First-principles data

With HSE, we obtain for an interstitial Zn atom (Zn_i) in glassy silicon-nitrogen (42.9 at.% Si and 57.1 at.% N) (remark: this method failed its lab check in oxides; a learned potential made the glass) a standard deviation over sites of the transition level above valence band (+2/+1) of 0.34 eV, a standard deviation over sites of the transition level above valence band (+1/0) of 0.24 eV and a standard deviation over sites of the transition level above valence band (+2/0) of 0.25 eV. Calculations on substitutional Zr on the Hf site (Zr_Hf) in glassy Al–Hf–O (25 at.% Al, 12.5 at.% Hf and 62.5 at.% O) with HSE (remark: this method failed its lab check; a learned potential made the glass) yield a standard deviation over sites of the transition level above valence band (0/-1) of 0.25 eV. With HSE, we obtain for substitutional Sn on the Zn site (Sn_Zn) in glassy In–Ga–Zn–O (14.3 at.% In, 14.3 at.% Ga, 14.3 at.% Zn and 57.1 at.% O) (remark: this method failed its lab check; a learned potential made the glass; often metastable) a standard deviation over sites of the transition level above valence band (+2/0) of 0.14 eV. With HSE, we obtain for substitutional Ga on the Ta site (Ga_Ta) in glassy Ta–O (28.6 at.% Ta and 71.4 at.% O) (remark: this method failed its lab check; a learned potential made the glass; the carrier often lies away from the defect; often metastable) a standard deviation over sites of the transition level above valence band (-3/-4) of 0.49 eV.